First-principles data

- orthorhombic PtSi in Pnma, (100) surface, 5.6 Å film: GGA-PBEsol workfunction 5.2 eV; vs observed: PtSi (Pnma): work function = 4.97 eV
- SeTeZr in P3m1, 2D slab, 1L nanosheet: r²SCAN workfunction 4.9 eV
- Al2N3Ru in Pmmn, (010) facet, 4.2 Å thick film: GGA-PBEsol workfunction 3.9 eV
- In2Al5 in C2/m, (100) surface, 13.4 Å film: RPBE workfunction 3.8 eV
- GaGeSbTe4 in R3m, 2D slab, 1L nanosheet: LDA (remark: doubtful) workfunction 5.1 eV
- Si6Ti2W, film, in (100) orientation,, film thickness ca. 8 Å, Miller indices {001} in the underlying tetragonal lattice, Al substitution at the outermost Si positions: GGA-PBE workfunction 3.3 eV
- BaAgO2, (001) film, about 9 Å thick (on the ordered crystal's own axes), with Rb for the outermost Ba: PBE+D3(BJ) workfunction 4.6 eV
- W2Mo2STe7 in Pm, sheet, 1 layer: PBE+D3(BJ) (remark: doubtful) workfunction 4.4 eV
- NiPdV in Imm2, (110) facet, 10.8 Å thick film: GGA-PBEsol workfunction 4.7 eV
- PbSn in R-3m, (11-20) facet, 6.8 Å thick film: GGA-PBEsol workfunction 3.9 eV
- AuSn, film, in (10-10) orientation,, roughly 8 angstroms thick: GGA-PBE workfunction 4.2 eV
- AlCo2Si2 in P-3m1, (11-20) facet, 3.9 Å thick film: GGA-PBEsol workfunction 4.9 eV
- C54 titanium digermanide in Fddd, (001) facet, 10.9 Å thick film: vdW-DF-cx workfunction 4.2 eV
- Ag2AlSc in Fm-3m, (110) facet, 9.2 Å thick film: GGA-PBEsol workfunction 4.1 eV
- aluminum, film, in (10-10) orientation,, thickness ≈ 7 Å, Ag substituted for the outermost Al: RPBE workfunction 4.0 eV
- hafnium nitride in P6_3/mmc, (10-10) facet, 5.5 Å thick film: GGA-PBE workfunction 3.8 eV; vs observed: HfN (Fm-3m): work function = 3.7 eV